r²SCAN+rVV10 gives the reaction SiH3Cl(g) → SiH2Cl* + H* (dissociative adsorption) at two neighbouring rebonded atoms at a step's foot (bare Si and bare Si) on clean stepped Si(001)-2×1 with rebonded SB steps (surface supercell of 4.73 nm²) (remark: a structure isn't fully relaxed; the steps were kept buckled, though a level form with spins is lower in some methods) a zero-point vibrational energy (ZPVE) correction to the reaction energy of the product relative to the separated reactants of 0.05 eV.